Calculated properties

Q: What does r2SCAN+rVV10 give for Sb10Sr11 (Immm, #71)?
A: The max. atomic moment is 0.18 μB, the magnetization is 0.00 T, the Fermi-level spin polarization magnitude is 0.00 % and the energy of the lowest non-ferromagnetic order relative to the ferromagnetic state is -6.3 meV per magnetic atom.

Task: estimate the r²SCAN result for Sc6Sn2O (P-3m1) (remark: the magnetic order is undecided).
Answer: max. atomic moment 0.36 μB, magnetization 0.32 T, Fermi-level spin polarization magnitude 0.00 % and energy of the lowest non-ferromagnetic order relative to the ferromagnetic state 4 meV per magnetic atom

Q: What does r²SCAN give for VMnFe2 (F-43m)?
A: The max. atomic moment is 2.79 μB, the magnetization is 1.27 T and the Fermi-level spin polarization magnitude is 58 %.

Q: What does HSE06 give for GdLiO4Si (I-4, #82) (remark: the magnetic order is undecided)?
A: The max. atomic moment is 6.92 μB and the magnetization is 1.04 T.

Q: What does HSE06 give for CrF6LiTl2 (Fm-3m, #225) (remark: the magnetic order is undecided)?
A: The max. atomic moment is 2.44 μB, the magnetization is 0.24 T and the energy of the lowest non-ferromagnetic order relative to the ferromagnetic state is 0.0 meV per magnetic atom.

Q: What does r²SCAN give for Ba4CoOs2O12 (R-3m) (remark: the magnetic order is undecided)?
A: The max. atomic moment is 2.68 μB, the magnetization is 0.00 T and the Fermi-level spin polarization magnitude is 0.00 %.

Task: estimate the r2SCAN+U result for BiGeMnO5 (Pbam, #55).
Answer: max. atomic moment 3.31 μB, magnetization 0.00 T and energy of the lowest non-ferromagnetic order relative to the ferromagnetic state -49 meV per magnetic atom

Task: estimate the r2SCAN+U result for Pt2VO6 (P2/m).
Answer: max. atomic moment 0.84 μB, magnetization 0.00 T and energy of the lowest non-ferromagnetic order relative to the ferromagnetic state -9 meV per magnetic atom

Q: What does r²SCAN give for Fe2Ni (I4/mmm, #139)?
A: The max. atomic moment is 2.95 μB, the magnetization is 2.21 T, the Fermi-level spin polarization magnitude is 75 % and the energy of the lowest non-ferromagnetic order relative to the ferromagnetic state is 55 meV per magnetic atom.

Task: estimate the r2SCAN+U result for Nb4Ni4O24Sb3Ta (P-1, #2).
Answer: max. atomic moment 1.71 μB, magnetization 0.00 T and energy of the lowest non-ferromagnetic order relative to the ferromagnetic state -4 meV per magnetic atom

Task: estimate the r²SCAN result for O5SV (P2_1/c, #14).
Answer: max. atomic moment 0.71 μB, magnetization 0.15 T and energy of the lowest non-ferromagnetic order relative to the ferromagnetic state 1 meV per magnetic atom

Task: estimate the r²SCAN result for Li3Ni7TiO11 (P1).
Answer: max. atomic moment 1.60 μB and energy of the lowest non-ferromagnetic order relative to the ferromagnetic state -76 meV per magnetic atom